First-principles data

compound	space group	system	experimental value	functional	remark	result
cadmium(II) chloride	P4̄m2, #115	-	CdCl2 (phase not stated): band gap = 6.7 eV (35 K, approximate, onset of interband transition above exciton peak, reflectance)	r2SCAN+D3(BJ)	-	theoretical largest eigenvalue gap in the neighborhood of the Fermi level 3.496 eV; theoretical highest occupied to lowest unoccupied eigenvalue gap 3.496 eV
orthorhombic calcium dihydride	-	(100) slab, 5.9 Å film	-	PBE+D3	-	electron affinity χ 2.41 eV
palladium platinum germanide PdPt₅Ge₃	Amm2, #38	-	-	PET-OMat-S (machine-learned potential)	-	bulk modulus K 173 GPa
ScCl3	R-3	sheet, 2 layers	-	PBE+D3(BJ)	-	E_vac − E_VBM 8.12 eV
LiCrAsBr	P3m1, #156	neutral v_As, 36-atom cell	-	DFT (PBE)	-	mean radial displacement of the defect's first coordination shell (positive outward) 0.216 Å; maximum host-atom displacement 0.265 Å
Sn₈Te₃SSe₄	-	2D sheet	-	HSE06@PBE	-	theoretical band gap 0.78 eV
arsenolamprite (arsenic)	-	2D sheet, 3 layers	-	PBE+D3	-	electron affinity χ 4.18 eV
titanium platinum silicide TiPtSi₂	Pmn2₁, #31	-	-	r2SCAN+rVV10	-	DOS near EF (about ±0.4 eV) 0.360 states/eV per atom
ordered Ga₀.₅Al₀.₅Te	P3m1, #156	2D sheet, 3 layers	-	PBE+D3	doubtful	electron affinity χ 3.77 eV
Ga₂AlP₂Sb	P3m1, #156	(112̄0) slab, 6.1 Å film	-	DFT (PBE)	-	average nearest-neighbor distance 2.422 Å; geometric slab thickness excluding atomic radii 5.041 Å; shortest interatomic distance d_min 2.345 Å
ordered Ga₀.₅Al₀.₅P	R3m, #160	(112̄0) slab, 7.8 Å film	-	LAK	-	electron affinity χ 4.05 eV
vanadium(II) selenide	P6₃/mmc, #194	-	-	DFT (PBE)	-	DOS near EF (about ±0.2 eV) 0.843 states/eV per atom; mean Fermi speed 2.358 10⁵ m/s; spin polarisation near the Fermi level 46.56 %; maximum atom-resolved spin moment 1.788 μB